{"compound": "interstitial H in amorphous In-Sn-Zn oxide (In:Sn:Zn = 4:1:1)", "system": "150-atom sample no. 5", "method": "DD-PBE0", "remark": "a learned potential made the glass; the activation energy is too high, to judge by measurements on In-Ga-Zn oxides", "long-range migration barrier from the deepest site (charge +1) [eV]": 1.42}
{"compound": "H_i in amorphous InGaZnO4 generated with a cooling rate of 270 K/ps", "system": "168-atom cell, configuration 8", "method": "HSE06 (relaxed in HSE06)", "remark": "a learned potential made the glass; the activation energy is too high, to judge by measurements", "long-range migration barrier from the deepest site (charge +1) [eV]": 1.02}